DFT results

3C-SiC (F-43m), Zr-for-C substitution, uncharged, Zr shifted off its lattice site, akin to an interstitial next to a vacancy, 1E20 defects per cm³; PBEsol (partly with r2SCAN force constants) + T-matrix and Boltzmann transport (remark: the same calculation in r2SCAN missed its lab check; from a small supercell, whose images affect the defect strongly); mean phonon-defect scattering rate from the force-constant change alone (2 THz): 1.6 ns⁻¹; mean phonon-defect scattering rate from the force-constant change alone (3 THz): 53 ns⁻¹; mean phonon-defect scattering rate from the force-constant change alone (4 THz): 200 ns⁻¹; mean phonon-defect scattering rate from the force-constant change alone (6 THz): 110 ns⁻¹; mean phonon-defect scattering rate from the force-constant change alone (8 THz): 170 ns⁻¹; mean phonon-defect scattering rate from the force-constant change alone (12 THz): 150 ns⁻¹